ωB97X-D3(BJ) run on the reactant complex of the gas-phase protolysis BCl2NH2 + NH3 → BCl(NH2)2 + HCl, singlet finished: r(B–Cl) of the scissile bond = 1.86 angstrom, boron-chlorine bond order from Mayer analysis for the bond that the reaction breaks = 1.14, r(H–N) of the scissile bond = 1.02 angstrom, hydrogen-nitrogen bond order from Mayer analysis for the bond that the reaction breaks = 0.95, B–N distance (bond formed in the reaction) = 1.65 angstrom, Mayer bond order of the B–N bond formed in the reaction = 0.74
ωB97X-D3(BJ) run on activated complex through which WO2Cl2 and BBr3 exchange ligands in the gas phase to form WO2BrCl and BBr2Cl, step 1 of the 2-step path with 2S+1 = 1 finished: B–Cl distance (bond formed in the reaction) = 2.34 angstrom, Mayer bond order of the B–Cl bond formed in the reaction = 0.41